First-principles data

ordered Ga<sub>0.8</sub>Al<sub>0.2</sub>Sb (I-4m2) was studied in LDA (remark: doubtful: it includes the strain energy of another functional's geometry), where its enthalpy of formation equals -0.15 eV per atom.
Within PET-MAD-S 1.6 (machine-learned potential), Ru2PtCuAl2 (P4/mmm) is found to have an enthalpy of formation of -0.46 eV per atom.
Within GAM, a two-dimensional structure of Ge<sub>3</sub>S<sub>2</sub>I<sub>2</sub> (C2/m) (1L) (remark: doubtful: it includes the strain energy of another functional's geometry) is found to have an enthalpy of formation of -0.21 eV per atom.
Cs<sub>2</sub>AgBiI<sub>5</sub>Br (I4mm) was studied in MS2 (remark: doubtful: it includes the strain energy of another functional's geometry), where its enthalpy of formation equals -1.05 eV per atom.